Calculated properties

Formula & Space group & Case & Method & Remark & Calculated E$_{gap}$ [eV] \\
\hline
ordered FeTe$_{0.5}$Se$_{0.5}$ & R$\bar{3}$m, rhombohedral & - & DFT (PBEsol) & doubtful & 0.00 \\
ordered ZrSn$_{0.5}$Si$_{0.5}$O$_4$ & Pmmm, orthorhombic & - & PBE0@PBE & - & 4.30 \\
La$_4$Y$_2$O$_9$ & R3, rhombohedral & +1% biaxial strain in the (0001) plane & WC & - & 3.87 \\
LaYAl$_2$O$_6$ & R32, rhombohedral & +1.2% uniaxial strain along [11-20] & vdW-DF-cx & doubtful: the cells may differ in a second way, such as a distortion that only some of them made, so their differences needn't come from the stated change & 4.23 \\
InAl4Sb5 & R3m & at 3 GPa & PBE0 & - & 2.13 \\
ordered CaZr$_{0.5}$Ti$_{0.5}$O$_3$ & Pmm2, orthorhombic & - & DFT (r2SCAN) & - & 3.27 \\
FeCo$_2$Ni & P4/mmm, tetragonal & on the lattice of FePt2Ni & DFT (r2SCAN) & - & 0.00 \\
ordered Hf$_{0.6}$Zr$_{0.4}$N & C2/m, monoclinic & +1.5% biaxial strain in the (001) plane & DFT (PBEsol) & - & 0.00 \\